Calculated properties

InSn3 (space group Fm-3m) was studied in revPBE (remark: doubtful: it includes the strain energy of another functional's geometry), where its enthalpy of formation equals 0.11 eV atom⁻¹. tetragonal PbZnTe2 (lead zinc telluride) (space group No. 140) was studied in MS2 (remark: doubtful: it includes the strain energy of another functional's geometry), where its enthalpy of formation equals -0.26 eV atom⁻¹.